Calculated properties

When (1-ethyl-1,4-cyclohexadiene)(ethylbenzene)ruthenium adsorbed on hydroxylated α-cristobalite SiO2(101) (4.9 single silanols/nm²) (1.63 nm² cell, gas at 10 Pa) is calculated with transition-state theory on ωB97M-V//r2SCAN+rVV10 (remark: not checked against measurements), the log10 of the equilibrium fractional coverage by the intact molecule, ignoring reactions (250 °C) is -5.4.